Simulation summary

* antiferrodistortive SrTiO₃, Mn_Ti, -1 charge state, S = 2, near-C1 symmetry: r2SCAN on HSE06 geometries (remark: some of the distortion may be the host's own) N↑ − N↓ summed over all Mn atoms 3.61 electrons, N↑ − N↓ summed over all O atoms 0.25 electrons, N↑ − N↓ summed over all Sr atoms 0.00 electrons, N↑ − N↓ summed over all Ti atoms 0.14 electrons